{"formula": "Lu-doped m-HfO2 (P21/c), 6.25 cat% Lu, with 1.56% compensating O vacancies", "case": "εxx = εyy = +2% referred to the polar phase's (111) plane, this phase's own lowest-energy orientation, one SQS realization, Hf30Lu2O63", "xc": "LDA", "remark": "not checked against measurements", "average clamped static dielectric constant": 18.1, "strain-clamped static relative permittivity normal to the film, long axis at about 55° and twofold axis at about 55° to the normal, which lies in the obtuse angle": 18.5, "mean electronic dielectric constant": 5.08, "minimum principal value of the static relative permittivity tensor at fixed strain": 15.3, "intermediate principal low-frequency dielectric constant at constant strain, ionic plus electronic": 19.0, "largest eigenvalue of the static dielectric tensor at fixed strain": 20.0}
{"formula": "hydroxylated (-111) surface of monoclinic HfO2 with 2.3 terminal OH/nm² and 2.3 bridging OH/nm²", "case": "those unreacted O-H bonds that were held in place (3 per cell) around the step OH* + EtSH → SEt* + H2O, slab model with a cell area of 1.3 nm²", "xc": "finite-field PBEsol", "remark": "not checked against measurements; the product may have lower forms; each bond is taken as a local mode", "ΣI_IR of their stretches (after the step, E ∥ surface normal) [km/mol]": 40}
{"formula": "amorphous gallium zinc oxide with an atomic Ga:Zn ratio of 5:1", "case": "Zn atom (bonded to 4 O; 3.55 Å from the defect) at an O vacancy with one H 3.9 Å away (charge +1; as H on metal; the missing O was bonded to 3 Ga; the metals nearest to the vacant site are Ga at 1.8 Å, Ga at 2.1 Å, Ga at 2.4 Å, Ga at 2.9 Å and Ga at 3.2 Å)", "xc": "LAK on r²SCAN geometries", "remark": "such values missed their lab check; a learned potential made the glass", "⁶⁷Zn NMR quadrupolar coupling parameter C_Q [MHz]": -27.9}
{"formula": "the aqueous equilibrium [Co(H2O)6]²⁺ + C7H5N2⁻ ⇌ [Co(C7H6N2)(OH)(H2O)3]⁺ + 2 H2O", "case": "ligand, in any protonation state: benzimidazole", "xc": "r²SCAN-D4/SMD//B3LYP-D4 with 12 explicit outer waters", "remark": "the same calculation in ωB97M-V/SMD missed its lab check; the method's mean absolute error on like measurements is 2.9 log units", "log10 of the complex formation constant at 25 °C": 8.3}